We ran HSE06 hybrid DFT on the (110) face of Cu2SiS3 in Cmc21 (d_slab = 10.9 Å) and found that its ionization energy is 6.04 eV.
We ran r2SCAN meta-GGA on S substituting for As in CuZnAs in Cmc21 (1 in 8) and found that its near-Fermi-level density of states (DOS, window half-width ≈ 0.4 eV) is 0.161 states/eV per atom.